Within r2SCAN meta-GGA, Si-doped Ir Σ5 (310)[001] symmetric tilt grain boundary (fcc) (solute coverage of one atom per 0.94 nm²) (remark: not checked against measurements) is found to have a free-surface segregation energy from a substitutional site in bulk Ir (negative if bound) (solute at its most stable site on either fracture surface) of -2.07 eV.